DFT results

Calculations on the reaction [C4H7O2]* + HfCl4 → Cl* + [C4H7O2]HfCl3* at a full inhibitor layer of butanoic acid (bound by nPrCOOH + OH* → C4H7O2* + H2O; 5.0 per nm²) on amorphous HfO₂ with 6.7×10¹⁴ OH/cm² (slab cell with a surface area of 1.19 nm²) with rev-vdW-DF2//r²SCAN+rVV10 (remark: not checked against measurements; in the adsorbed product the ligand only bridges to the surface; one patch of a glass that a learned potential made) yield a reaction energy with the products still adsorbed, referenced to the separated reactants of 0.07 eV. With r²SCAN+rVV10, we obtain for Mo(CO)6 adsorbed on a full inhibitor layer of N,N-dimethylaniline (bound by PhNMe2 → C8H10N* + ½ H2; 2.2 per nm²) on bare TiN(100) slab (slab cell with a surface area of 1.78 nm²) a nearest-neighbor distance from the molecule's O to inhibitor H of 2.64 angstrom, a vertical distance of the precursor's Mo above the undisturbed layer's highest heavy atom of 2.7 angstrom and a net Bader charge of the adsorbed molecule of -0.04 e. With transition-state theory on r²SCAN+rVV10, we obtain for the reaction HfCp(NMe2)3 → C11H22HfN3* + H* (by C-H scission; HfCp(NMe2)3 = (cyclopentadienyl)tris(dimethylamido)hafnium) at a full inhibitor layer of butanethiol (bound by BuSH → C4H9S* + ½ H2; 6.1 per nm²), less one molecule per cell, on pristine W(110) (1.48 nm² supercell, gas pressure 10 Pa) (remark: not checked against measurements; from a constrained structure, not a true saddle; the final products' energy is unknown; the reference layer relaxed to a lower form; with estimated vibrations) a log10 of the net rate per site in s⁻¹ at 150 °C, for this reaction in the absence of competing ones of -58.2, a log10 of the net rate per site in s⁻¹ at 250 °C, for this reaction in the absence of competing ones of -48.4 and a log10 of the net rate per site in s⁻¹ at 350 °C, for this reaction in the absence of competing ones of -41.8. Calculations on the reaction RuCp2 → Ru(C5H5)* + C5H5* (opening one of the surface's Si-O bonds; RuCp2 = bis(cyclopentadienyl)ruthenium) on dehydrated a-SiO₂ (1.4 free OH nm⁻², strained and exposed Si) (slab cell with a surface area of 1.45 nm²) with ωB97M-V//r²SCAN+rVV10 (remark: not checked against measurements; one patch of a glass that a learned potential made; the slab has a lower form) yield a reaction energy with the products still adsorbed, referenced to the separated reactants of 0.11 eV. With rev-vdW-DF2//r²SCAN+rVV10, we obtain for dimethylbis(methylcyclopentadienyl)hafnium adsorbed on bare Ru(0001) (1.57 nm² cell) (remark: this method missed its lab check on desorption; the adsorbed molecule has a nearly broken bond) a molecular E_ads, negative for exothermic adsorption of -2.42 eV. Calculations on the reaction Si(NCO)4 → Si(NCO)3* + NCO* on pristine Cu(111) (slab cell with a surface area of 0.88 nm²) with optB88-vdW//r²SCAN+rVV10 (remark: r2SCAN+rVV10 missed its lab check on barriers; a higher saddle may lie on the way; an unconfirmed saddle) yield a barrier height measured from the adsorbed state of 1.21 eV and a transition-state energy referenced to the reactants at infinite separation of 0.46 eV.